First-principles data

bare Ir(111), ordered monolayer of the alcohol C12H26O (R-OH → RO* + ½ H2, R = dodecyl), 4.49 molecules per nm², 2 per cell; rev-vdW-DF2 (remark: not checked against measurements; a thicker slab probably binds a little more strongly); ΔE_rxn per molecule (vs uncoated surface + gas, negative if favourable) -0.96 eV; ΔE_rxn per unit area (vs uncoated surface + gas, negative if exothermic) -4.3 eV/nm²